Compound; System; Functional; Remark; Result
a-GaZnO (Ga:Zn = 1:1); "Zn atom (neighbours O at 1.88, 1.93, 1.99 and 2.07 Å; nearest metal Zn at 2.63 Å), non-defective cell, melt-quench realization 3"; r2SCAN meta-GGA; "not checked against measurements; a learned potential made the glass"; initial-state Zn 1s binding-energy shift (relative to its element's mean in the defect-free film) 0.03 eV
a-InZnO (In:Zn = 1:2); "Zn atom (bonded to 4 O; 3.51 Å from the defect) at an O vacancy with one H 2.4 Å away (charge -1; as H on metal; the missing O was bonded to 2 In and 2 Zn; the metals nearest to the vacant site are In at 1.8 Å, Zn at 2.2 Å, In at 2.4 Å, Zn at 2.4 Å and Zn at 3.5 Å)"; r2SCAN meta-GGA; "not checked against measurements; a learned potential made the glass; it may ionize in a larger cell; metals trap two of the electrons, and in HSE06 such forms are almost never as stable as charge +1; without the cell's charged background, about 0.2 eV higher per unit of positive charge; with the core hole its sign may differ"; "initial-state Zn 1s binding-energy shift (relative to its element's mean in the defect-free film) -0.06 eV; initial-state Zn 1s binding-energy shift (relative to the same atom without the defect) 0.05 eV"
a-InZnO (In:Zn = 1:5); "Zn atom (bonded to 5 O; 3.69 Å from the defect) at an O vacancy (charge 0; the missing O was bonded to 2 In and 2 Zn; nearest metals In at 1.5 Å, Zn at 2.0 Å, In at 2.5 Å, Zn at 2.5 Å and Zn at 3.3 Å)"; r2SCAN meta-GGA; "not checked against measurements; a learned potential made the glass; includes a lasting rearrangement of the glass; with the core hole its sign may differ"; "initial-state Zn 1s binding-energy shift (relative to its element's mean in the defect-free film) 0.22 eV; initial-state Zn 1s binding-energy shift (relative to the same atom without the defect) -0.17 eV"
amorphous InGaZnO_x (In/Ga/Zn molar ratio 2/1/3); "Zn atom (bonded to 4 O; 3.76 Å from the defect) at an O vacancy holding one H (charge -1; as H on metal; the missing O was bonded to 3 In; nearest metals In at 2.1 Å, In at 2.6 Å, In at 2.6 Å, Ga at 2.6 Å and Ga at 3.1 Å)"; r2SCAN meta-GGA; "not checked against measurements; a learned potential made the glass; the structure isn't a minimum in HSE06; it may ionize in a larger cell; metals trap two of the electrons, and in HSE06 such forms are almost never as stable as charge +1; without the cell's charged background, about 0.2 eV higher per unit of positive charge; with the core hole its sign may differ"; "initial-state Zn 1s binding-energy shift (relative to its element's mean in the defect-free film) 0.05 eV; initial-state Zn 1s binding-energy shift (relative to the same atom without the defect) 0.05 eV"